Simulation summary

We ran r2SCAN and r2SCAN+rVV10 on Au2CaF12 (C2) and found that its largest electro-optic tensor element rij is 0.82 pm/V, its maximum n³r is 3.48 pm/V and its maximum electro-optic figure of merit n³r/ε (ε along the field) is 0.87 pm/V.